Calculated properties

According to DFT (r2SCAN), an O vacancy with added N near the interface of amorphous Al2O3 on β-Ga2O3(-201) (0.7 Å into the amorphous Al2O3 from interface 2) (remark: one site in one model; the glass itself may hold the carrier; includes a wider rearrangement of the stack; an unsure charge correction; the same calculation in HSE06 missed its lab check) has an ε(+5/+1) above the β-Ga2O3 valence band maximum of 0.94 eV and an ε(+5/0) above the β-Ga2O3 valence band maximum of 0.92 eV.